DFT results

formula; symmetry; theory; valence-band Nv*K* at the HSE06 level; HSE06 hole effective mass along the lightest direction [m_0]; mh* in the heaviest direction (HSE06) [m_0]; smallest HSE06-calculated vertical energy distance from the hole band to the next band near the VB edge [eV]; assured p-type complexity factor at the HSE06 level; assured hole density-of-states effective mass (HSE06) [m_0]
Ag1 Ga1 Se4 Zn2; I4̄2m; HSE06; 1.1; 0.66; 0.80; 0.00; 1.1; 0.80